Within r²SCAN+rVV10, a platinum interstitial (Pt_i) in Ge4SSe3 (P-1) (alloy with ordered site occupancies) is found to have a Pt–Ge nearest-neighbour bond length for charge +2 of 2.38 angstrom and a Pt–S nearest-neighbour bond length for charge 0 of 2.30 angstrom.